First-principles data

r2SCAN shifted to the HSE06 gap gives LiMg4Fe2H13 (P63/mmc) a direct-transition absorption onset at α = 1 × 10⁴ cm⁻¹ of 4.67 eV, a theoretical offset of the absorption onset above the band gap of 0.40 eV, a direct-transition absorption onset at α = 10 × 10⁴ cm⁻¹ of 6.49 eV, a direct-transition absorption coefficient α(589 nm) of 0.00 per μm and an ideal solar cell efficiency η (thickness L = 0.5 μm, direct absorption) of 0.0 %.